| Formula | Symmetry | Case | Functional | Remark | Result |
|---|---|---|---|---|---|
| SrAuP | I-4m2 | (100) surface, 4.3 Å film | PBEsol | doubtful | density of states within about 0.2 eV of the Fermi energy 0.390 states/eV per atom |
| PbZrF6 (lead hexafluorozirconate) | Cmme, orthorhombic | (110) surface, 12.5 Å thick layer | PBEsol | - | ionisation energy 8.45 eV |